{"formula": "Mn2Zr2CSn2", "sg": "I4/mmm", "case": "on the lattice of Mn2Zr2CGe2", "xc": "r²SCAN", "remark": "doubtful", "orbital magnetic moment of the most magnetic element [Bohr magnetons]": 0.005}